Computed values

hexagonal lanthanum sesquioxide (P-3m1), La vacancy complexed with Hf replacing La (V_{La}–Hf_{La}), charge -1, spin 1/2, about C1 symmetry, nucleus: La with 7 O at 2.35 to 2.77 Å, 2.5 Å from the atom with the most spin by HSE06 (remark: this charge is never the stable one; not fully relaxed; the isotropic part lacks core polarization) -> isotropic part of the ¹³⁹La hyperfine tensor 36.9 MHz, b(¹³⁹La) (A∥ = a_iso + 2b) 16.9 MHz
monoclinic hafnium(IV) oxide, interstitial Li complexed with La replacing Hf (Li_{i}–La_{Hf}), charge +2, spin 1, about C1 symmetry, nucleus: La with 7 O at 2.29 to 2.44 Å, part of the defect, 2.38 Å from the atom with the most spin by HSE06 (remark: the isotropic part lacks core polarization) -> isotropic part of the ¹³⁹La hyperfine tensor 89.2 MHz, b(¹³⁹La) (A∥ = a_iso + 2b) -16.5 MHz